Calculated properties

An In atom (neighbours O at 2.08, 2.08, 2.18, 2.18 and 2.25 Å; nearest metal Zn at 2.96 Å; 3.48 Å from the defect) at an O vacancy (charge +2; the missing O was bonded to 2 In and 1 Ga; nearest metals In at 2.5 Å, In at 2.6 Å, Ga at 2.6 Å, Ga at 3.2 Å and Zn at 3.2 Å) in amorphous phase of InGaZnO₄ (3 K/ps quench) was studied in LAK ΔSCF on r2SCAN geometries (remark: not checked against measurements; a learned potential made the glass; without the cell's charged background, about 0.2 eV higher per unit of positive charge), where its indium 3d core-level binding energy minus its mean value in the film without defects equals 0.03 eV.
Within scalar-relativistic r2SCAN, an isolated neutral As–In atom pair (lowest electronic state found) is found to have an energy separation of the two lowest-lying electronic configurations found at an internuclear distance of 0.4 Å of 0.82 eV, an energy separation of the two lowest-lying electronic configurations found at an internuclear distance of 0.45 Å of 0.38 eV, an energy separation of the two lowest-lying electronic configurations found at an internuclear distance of 0.5 Å of 0.28 eV, an energy separation of the two lowest-lying electronic configurations found at an internuclear distance of 0.6 Å of 0.56 eV, an energy separation of the two lowest-lying electronic configurations found at an internuclear distance of 0.7 Å of 0.11 eV and an energy separation of the two lowest-lying electronic configurations found at an internuclear distance of 1.8 Å of 0.74 eV.
Within r2SCAN+rVV10, a C atom (bonded to 3 H and C; 0.6 Å above the adsorbate-free surface's top heavy atom) of intact adsorbed acetylacetone (enol) on amorphous Al2O3 with 7.2 OH per nm² (coverage 0.90 per nm²) (remark: one small patch, and a learned potential made the glass; the surface is metastable, as it has a lower form) is found to have a min. C-H bond distance of 1.09 Å, a length of the longest carbon–hydrogen bond of 1.10 Å and a bond length d(C-C) of 1.48 Å.
the gas-phase dissociative electron attachment e⁻ + ZnMe(SiCl3) → ZnMe⁻ + SiCl3 was studied in r2SCAN-D4//ωB97X-D3(BJ) (remark: not checked against measurements), where its thermodynamic threshold (T = 0 K) equals 2.17 eV.
the gas-phase dissociation Mo(NMe2)3⁻ → Mo(NMe2)2⁻ + NMe2 was studied in ωB97M-V//ωB97X-D3(BJ) (remark: not checked against measurements), where its E_diss at 0 K equals 2.79 eV.
Within LDA on r2SCAN+rVV10 geometries, the 180° domain wall on the (110) plane in tetragonal BaTiO₃ (at -2% biaxial strain across the polar axis) (remark: not checked against measurements) is found to have a DW energy of 28.7 mJ/m².
solid Ni(C6H14PSe2)2 (C6H14PSe2 has SMILES CC(C)P(=[Se])([Se-])C(C)C) (molecular crystal, space group P21/c, 2 formula units per primitive cell) was studied in rev-vdW-DF2 (remark: this method missed its lab check on differences between like compounds; this functional's sublimation energies depend on the pseudopotentials), where its magnitude of the static lattice energy (vibrations neglected) equals 169.7 kJ/mol, its ΔH_sub(298 K) equals 166.7 kJ/mol, its negative of the intermolecular lattice energy equals 175.6 kJ/mol and its monomer relaxation energy E(optimized) − E(crystal geometry) equals -5.9 kJ/mol.
The reaction [C4H9S]* + Ru(tmm)(CO)3 → [C4H9S]Ru(tmm)(CO)2* + CO (Ru(tmm)(CO)3 = tricarbonyl(trimethylenemethane)ruthenium) at a full inhibitor layer of butanethiol (bound by BuSH + OH* → C4H9S* + H2O; 3.0 per nm²) on hydroxylated monoclinic ZrO2(-111), with 4.5 bridging OH per nm² (1.33 nm² cell) was studied in HSE06-D3(BJ)//r2SCAN+rVV10 (remark: not checked against measurements), where its reaction energy to the adsorbed products, relative to the separated reactants equals 0.11 eV and its ΔE_rxn (separated reactants → separated products) equals 0.22 eV.
Within r2SCAN with semicore states, an In atom (bonded to 5 O at 2.04 to 2.28 Å) in non-crystalline In–Ga–Zn oxide with [In]:[Ga]:[Zn] = 2:1:3 (defect-free, quenched sample 1) (remark: such values missed their lab check, which had only other elements; a learned potential made the glass) is found to have a ¹¹⁵In quadrupolar coupling constant C_Q of -227 MHz.
an isolated neutral Ni–Ag atom pair (lowest electronic state found, relative to the separate atoms) was studied in scalar-relativistic ωB97M-V (remark: not checked against measurements), where its potential energy of interaction with the atoms 0.7 Å apart equals 589.5 eV, its potential energy of interaction with the atoms 0.8 Å apart equals 349.2 eV, its potential energy of interaction with the atoms 0.9 Å apart equals 216.6 eV, its potential energy of interaction with the atoms 1 Å apart equals 137.2 eV, its potential energy of interaction with the atoms 1.1 Å apart equals 87.40 eV and its potential energy of interaction with the atoms 1.2 Å apart equals 55.71 eV.
O solute at the (112̄4)[11̄00] symmetrical tilt grain boundary in hcp Ru (one solute atom per 0.65 nm²) was studied in PBEsol (remark: the same calculation in r2SCAN missed its lab check), where its min E_seg vs. interstitial solute in bulk Ru (E_seg < 0: segregation favored) equals -2.09 eV.
Within r2SCAN, an O atom (bonded to 3 In at 2.05 to 2.12 Å) in amorphous oxide of In and Ga in the atomic ratio 2:1 (defect-free, quenched sample 2) (remark: such values missed their lab check; a learned potential made the glass) is found to have a ¹⁷O C_Q of 5.21 MHz and a quadrupolar asymmetry parameter ηQ of 0.09.